Simulation summary

Calculations on Ca3Cd2As2Se2(0001) (R-3m) with r2SCAN+rVV10 yield a γ_surf of 0.70 J/m^2.
Calculations on the (10-11) facet of cupric nitrate (Cu(NO3)2) (R-3) with r2SCAN+U+rVV10 (remark: perhaps lowered by a distortion) yield a γ_surf of 0.27 J/m^2.
With r2SCAN, we obtain for Li2SrBr4(001) (Cmc21) a γ_surf of 0.22 J/m^2.
Calculations on the (010) surface of RbGa3O5 (Pmma) with r2SCAN yield a γ_surf of 1.04 J/m^2.
With r2SCAN, we obtain for the (100) surface of VReSi4 (P21/m) a γ_surf of 2.21 J/m^2.
With r2SCAN, we obtain for HfTiSb(001) (I4/mmm) a γ_surf of 1.44 J/m^2.
Calculations on Cu6Ge(11-26) (R-3m) with r2SCAN yield a γ_surf of 1.51 J/m^2.
Calculations on the (101) surface of CdGaAlSe4 (I-4) with r2SCAN+rVV10 (remark: may be polar) yield a γ_surf of 0.58 J/m^2.
Calculations on monoclinic monocalcium gallate(100) with r2SCAN yield a γ_surf of 1.16 J/m^2.
With r2SCAN+rVV10, we obtain for CdIn2GeP4(102) (I-4) a γ_surf of 0.84 J/m^2.
Calculations on Zr3CS4(0001) (R-3m) with r2SCAN yield a γ_surf of 0.04 J/m^2.
With r2SCAN+D4, we obtain for the (0001) facet of scandium(II) iodide (ScI2) (P-3m1) a γ_surf of 0.09 J/m^2.
Calculations on PtSn(211) (Pm-3m) with r2SCAN+rVV10 yield a γ_surf of 0.10 J/m^2.
With r2SCAN, we obtain for the (211) surface of Ni4Zn3Ge (Im-3m) (no spin) a γ_surf of 1.61 J/m^2.
With r2SCAN, we obtain for the (021) surface of AlGeTaO6 (Pbcn) a γ_surf of 1.26 J/m^2.
Calculations on Na3Li4SrAg2Mg2Te8(22-1) (C2) with r2SCAN yield a γ_surf of 0.27 J/m^2.